DFT results

the aqueous equilibrium [Ge(C6H4O2)(OH)3]⁻ + H2O ⇌ [Ge(C6H4O2)(OH)4]²⁻ + H⁺, ligand, in any protonation state: catecholate | r2SCAN-D4/SMD//B3LYP-D4 with 12 explicit outer waters (remark: the same calculation in ωB97M-V/SMD missed its lab check; the method's mean absolute error on like measurements is 2.6 log units) | pKa at 25 °C: 5.1
NH adsorbed on the clean Rh(111) surface, coverage 1.01 per nm², intact | rev-vdW-DF2 | shortest bond from adsorbate N to surface Rh: 1.97 Å
Si–C bond cleavage in the SiC or SiCO cluster model Si(OH)3-CH2SiH3 by H3PO4 in aqueous solution, 3 further explicit waters, etchant at 1 mol/L, dissociative path | LC-ωPBE-D3(BJ)/SMD//B3LYP-D4 (remark: this method missed its lab check) | Gibbs energy barrier at 25 °C (largest rise from the reactants or any minimum reached first): 148.3 kJ/mol | log10 of the Eyring rate per bond in s⁻¹ (25 °C, 1 mol/L of etchant): -13.2
amorphous mixed oxide of indium, gallium and zinc in the atomic proportions 3:1:1, O atom (bonded to 4 In at 2.18 to 2.32 Å), defect-free, quenched sample 2 | r²SCAN (remark: such values missed their lab check; a learned potential made the glass) | quadrupole coupling C_Q of ¹⁷O: -1.80 MHz | field-gradient asymmetry η: 0.13
α-Ge, Pt at a substitutional site, net spin 0 μB at charge 0 and 1 μB at charge -1 | DD-r2SCAN (remark: the spin is unsure) | transition level above valence band (0/-1): 0.46 eV | transition level below conduction band (0/-1): 0.24 eV; vs experiment: Ge (Fd-3m): defect level above the valence band = 0.04 eV (for Pt, acceptor, first of three levels), defect level below the conduction band = 0.2 eV (for Pt, acceptor, upper level, substitutional, Hall effect)
an extra Li atom in organosilicate glass (SiCOH) with one methyl group to each Si, charge +1, mean over cells' lowest sites | r²SCAN (remark: the glass is a bond-switching model) | Bader charge of Li: 0.92 e | net spin moment: 0 μB
In-Ga-O in the amorphous phase (In:Ga at. ratio 1:1), O atom (bonded to 3 In; 3.29 Å from the defect) at an O vacancy (charge 0; the missing O was bonded to 2 In and 1 Ga; nearest metals Ga at 1.7 Å, In at 1.9 Å, In at 2.0 Å, Ga at 3.7 Å and In at 3.7 Å) | r²SCAN (remark: not checked against measurements; a learned potential made the glass; the structure isn't a minimum in HSE06; with the core hole its sign may differ) | initial-state O 1s binding-energy shift (relative to its element's mean in the defect-free film): 0.10 eV | initial-state O 1s binding-energy shift (relative to the same atom without the defect): 0.07 eV
an isolated pair of neutral Ne and Ba atoms, lowest electronic state found, relative to the separate atoms | scalar-relativistic r2SCAN (remark: not checked against measurements) | interaction energy (3.25 Å apart): 0.097 eV | interaction energy (3.5 Å apart): 0.076 eV
formation of RhH(SiH3)Cl(PF3) from RhCl(PF3) and SiH4 by gas-phase oxidative addition | ωB97M-V on a saddle from the learned potential OrbMol-v2 (remark: not checked against measurements; DFT didn't confirm this saddle) | transition-state electronic energy relative to the separated reactants (singlet path, step 2 of 2): -60.8 kJ/mol
one oxygen atom introduced into the amorphous TaC structure, mean over cells, without zero-point energy | r²SCAN (remark: not checked against measurements; the glass itself settled at a site, which makes this unsure; a most stable site has a host atom moved to another place, and a lower one may have been missed; a learned potential made the glass) | solution energy at the most stable site (per atom, from triplet O2 gas): -3.95 eV
gas-phase electron-impact dissociative ionization e + NiCl(NH2) → Ni(NH2)⁺ + Cl + 2e | ωB97M-V//ωB97X-D3(BJ) (remark: not checked against measurements) | thermochemical threshold energy at 0 K: 11.78 eV
P21/c HfO2 co-doped with 12.5% Gd and 6.25% Si on the cation sublattice, charge-compensated by vacancies on 3.12% of O sites, stress-free, one quasi-random Hf26Gd4Si2O62 cell | r2SCAN+rVV10 | mean Born effective charge of Gd: 3.94 e | mean Born effective charge of Hf: 5.05 e | mean Born effective charge of Si: 3.75 e | mean Born effective charge of O: -2.49 e
gaseous As(tBu)Cl2⁻, doublet, anion of: (tert-butyl)dichloroarsine | ωB97X-D3(BJ) | Hirshfeld charge on the As atom: 0.11 e | Hirshfeld charge on the tert-butyl ligand: -0.28 e | Hirshfeld charge on each Cl atom: -0.41 e | Hirshfeld spin population on the As atom: 0.74 | Hirshfeld spin population on the tert-butyl ligand: 0.08 | Hirshfeld spin population on each Cl atom: 0.09
the gas-phase reaction Zr(OMe)3(OSiMe3) → Zr(OMe)3 + OSiMe3 | PBE0-D3(BJ) (remark: not checked against measurements) | bond dissociation enthalpy at 298 K: 529.4 kJ/mol | reaction entropy at 298 K and 1 bar: 194 J/(mol K)
β-Si3N4(0001) with a mixed termination of 6.0 NH2 nm⁻² and 6.0 NH nm⁻², etch step (*N)2(*NH)HfF + HF(g) + H2O(g) → (*N)2HfF2···*NH2 + H2O(g) (HF adding across the Hf-N back bond (to *NH), with H2O as the proton's relay; Hf in place of the reacting Si atom; the site also has a dative bond to *NH), 1.50 nm² cell | RPBE//r2SCAN+rVV10 (remark: not checked against measurements) | co-adsorption energy of both molecules before reaction (negative if bound): -0.26 eV | reaction energy (from the separated reactants to the separated products): -1.02 eV | reaction energy (from the separated reactants to the adsorbed products, before desorption): -0.77 eV | desorption energy of the gaseous product: -0.25 eV
polar orthorhombic (Pca21) Hf0.5Zr0.5O2 with Ce on 6.25% of the cation sites, (111) film at -2% biaxial strain, one quasi-random Hf15Zr15Ce2O64 cell, uniform polarization reversal with the polar and spacer layers swapping roles | r2SCAN+rVV10 (remark: not checked against measurements) | switching barrier: 36.0 meV per formula unit | energy of the reversed state relative to the start, with the dopants left in place: -1.1 meV per formula unit | spontaneous polarization (half the charge switched along c): 54.0 μC/cm² | spontaneous polarization (normal to the film): 32.2 μC/cm²